| crystal | system | functional | remark | stable charge across the gap of amorphous InGa3Zn2O8 [e] |
|---|---|---|---|---|
| an O vacancy with added 2 H near the interface of amorphous HfO2 on amorphous InGa3Zn2O8 | 2.0 Å into the amorphous HfO2 from interface 1 | HSE06 hybrid DFT | one site in one model; shallow levels aren't counted; the passivant doesn't stay bonded at the defect; includes a wider rearrangement of the stack | 4 |